Calculated properties

We ran r2SCAN on the SrZn2Sn2 (010) surface in P2_1/m (9.0 Å film) and found that its WF is 3.8 eV.

We ran vdW-DF3-opt2 on the Zr2MoGe2 (100) surface in P4/mbm (10.2 Å film) and found that its WF is 4.2 eV.